Calculated properties

## rhombohedral VMgN2 (space group R-3m)
PBEsol results
resistivity times mean free path, ρλ (mean over directions): 8.616 10⁻¹⁶ Ω m²
resistivity times mean free path, ρλ (in the basal plane): 6.261 10⁻¹⁶ Ω m²
resistivity times mean free path, ρλ (along c): 34.81 10⁻¹⁶ Ω m²
Poisson's ratio (Hill average): 0.208
longitudinal speed of sound in a polycrystal: 9.859 km/s
transverse speed of sound in a polycrystal: 5.988 km/s

## monoclinic GaAlIn2Se4 (space group Cm)
PET-OMAD-S+D3(BJ) (machine-learned potential) results
remark: doubtful: it relaxed to a cell whose proportions differ from the given one's by over 8%
bulk modulus: 31 GPa

## tetragonal AgIrCu2 (space group P4/mmm)
PET-OMAD-S (machine-learned potential) results
remark: without LO-TO splitting
highest zone-center phonon frequency: 243 cm-1

## cubic GaCuYMg (space group F-43m)
PET-MAD-S 1.6 (machine-learned potential) results
formation energy: -0.37 eV/atom